DFT results

According to HISS, Mn2Au4Pd3 in C2/m (on the lattice of Mn2Au4Cu3) has a D(E) averaged from about 0.2 eV below to about 0.2 eV above EF of 0.252 states/eV per atom, a near-EF spin polarization of -8.99 % and a maximum local spin moment of 4.525 μ_B.
At the DD-PBE0 level, trigonal BaCa2MgSi2O8 in P-3m1 shows a calculated bandgap of 7.73 eV.